Calculations on an O atom (bonded to 1 In, 1 Ga and 1 Zn; 3.60 Å from the defect) at interstitial H (charge -1; as a hydroxyl; nearest metals In at 2.4 Å, In at 2.6 Å, Zn at 2.6 Å, In at 2.6 Å and In at 3.3 Å) in amorphous InGaZnO_x (In/Ga/Zn molar ratio 2/1/1) with HSE06 on r²SCAN geometries (remark: such values missed their lab check; a learned potential made the glass; it may ionize in a larger cell; metals trap two of the electrons, and in HSE06 such forms are almost never as stable as charge +1) yield a quadrupole coupling C_Q of ¹⁷O of 5.93 MHz.